First-principles data

DFT (r2SCAN) predicts that tin lead gold bromide (SnPbAuBr7) in #1 (remark: doubtful) has a hole mass (harmonic mean over directions) of 1.218 m_e. SevenNet-l3i5 (machine-learned potential) gives MnCo2Sn3 in Cmmm a lowest optical phonon at the zone centre (negative if imaginary) of 35.15 cm⁻¹. WC gives indium gallium aluminum phosphide (InGa3Al2P6) in #25 (remark: doubtful) a mean electron mass of 0.19 electron masses. DFT (r2SCAN) gives Pb2Sn2Se2STe in Cm (+2% biaxial strain in the (001) plane) (remark: doubtful: the cells may differ in a second way, such as a distortion that only some of them made, so their differences needn't come from the stated change) a lowest optical phonon at the zone centre (negative if imaginary) of -44.91 cm⁻¹.